{"formula": "Cl:Si0.5Ge0.5(100)-(2×1) with both atoms of every dimer singly Cl-terminated", "case": "surface Ge atom (bonded to Cl and Si, and to F and N of the adsorbate; 1.2 Å below the adsorbate-free surface's top heavy atom) beside reacted NF3 (split into FN (on Ge and Si), F (on Si) and F (on Ge)), coverage 0.82 per nm²", "xc": "r2SCAN+rVV10", "remark": "one random arrangement of the alloy; other products may be lower", "bond length Ge-Cl [Å]": 2.11, "bond length Ge-Si [Å]": 2.43, "bond length Ge-F (to the adsorbate) [Å]": 1.77, "bond length Ge-N (to the adsorbate) [Å]": 1.85}
{"formula": "pristine TiN (100) facet", "case": "Ge atom (bonded to 4 Cl) of intact adsorbed GeCl4, coverage 0.86 per nm²", "xc": "r2SCAN+rVV10", "remark": "partly dissociated, with a bond stretched by over 18%", "bond length Ge-Cl [Å]": 2.50, "height above the adsorbate-free surface's top heavy atom [Å]": 3.4}